{"formula": "beta-indium(I) chloride", "measured": "density 4.18 g/cm³ (red form); InCl (P213): cohesive energy 2.95 eV per atom", "xc": "r²SCAN+rVV10", "density [g/cm³]": 4.08, "energy above competing phases [meV/atom]": 80, "cohesive energy [eV/atom]": 2.91}
{"formula": "monoclinic SrLu₂GeO₆", "sg": "P2₁", "xc": "r²SCAN", "formation energy [eV per atom]": -3.11}
{"formula": "cubic Mg-Ni-Ga compound Mg₂NiGa", "sg": "Fm-3m", "xc": "r²SCAN", "shear modulus [GPa]": 27, "Young's modulus [GPa]": 74}
{"formula": "tetragonal lead thorium oxide PbThO₃", "sg": "P4/nmm", "xc": "r²SCAN", "calculated band gap [eV]": 2.70}